Computed values

Calculations on CuAg5As2S8 [C2, no. 5] (at a pressure of 0.5 GPa) with HSE06 yield a longest distance from As to its first shell of neighbours of 2.209 Å and a change in volume of -0.891 %. With PBEsol, we obtain for MgCu2SiS4 [Pmn21, no. 31] ((001)-plane biaxial strain: +1%, cell clamped out of plane) a mean electron effective mass of 0.23 electron masses. Calculations on C10H6I6N2O2 [P-1] with r2SCAN+D3(BJ) (remark: doubtful: it includes the strain energy of another functional's geometry) yield a formation energy of -0.11 eV per atom. Calculations on TiTaRe3 [Fmm2] with PET-MAD-S 1.6 (machine-learned potential) yield a volume of 15.5 Å³ per atom. Calculations on Nb5Pd2 [I4/mmm, no. 139] with PBEsol yield a lowest optical phonon at the zone centre (negative if imaginary) of 64.12 cm⁻¹. With BLYP, we obtain for Fe5Si [P-62m, no. 189] (under biaxial strain of +0.5% in the (0001) plane) (remark: doubtful) an energy relative to the unstrained cell of 0.650 meV/atom and a mean in-plane stress, positive in tension of 1.263 GPa. With rev-vdW-DF2, we obtain for C10H14O4Pt [P-1, no. 2] (at a pressure of 2 GPa) (remark: doubtful) a hole mass (harmonic mean over directions) of 1.757 m_e. With PBEsol+DMFT, we obtain for Cr3W3Ge2 [R32, no. 155] a largest lasting moment of a d shell in the paramagnet of 0.232 μB, a largest instantaneous moment of a d shell of 1.949 μB and a mass enhancement of the quasiparticles of 1.225. Calculations on CaCdOS [P63mc, no. 186] with MACE-MPA-0 (machine-learned potential) yield an elastic constant C44 of 27.63 GPa, a Poisson's ratio (Hill average) of 0.306, a longitudinal speed of sound in a polycrystal of 5.097 km/s, a transverse speed of sound in a polycrystal of 2.694 km/s and an elastic Debye temperature of 330.1 K. Calculations on Pt2Al3 [P-3m1] (-1.2% uniaxial strain along [0001]) with WC yield a density of states within about 0.2 eV of the Fermi level of 0.177 states/eV per atom. Calculations on Nb5CoZn4 [P4/mmm, no. 123] (at the lattice parameters of Hf5CoZn4) with r²SCAN yield a net magnetic moment of 0.24 μB per atom. Calculations on ordered Si0.5Ge0.375Sn0.125 [Pmm2, no. 25] (under biaxial strain of +3% in the (010) plane) with r²SCAN yield a lowest optical phonon at the zone centre (negative if imaginary) of 77.53 cm⁻¹.